Computed values

[LAK on r2SCAN geometries] amorphous In-Ga oxide (In:Ga = 3:1), O atom (bonded to 2 In and 1 Ga; 3.92 Å from the defect) at an O vacancy (charge +2; the missing O was bonded to 3 In; nearest metals In at 2.3 Å, In at 2.4 Å, In at 2.5 Å, In at 2.8 Å and Ga at 3.7 Å) (remark: such values missed their lab check; a learned potential made the glass): quadrupole coupling C_Q of ¹⁷O = -3.82 MHz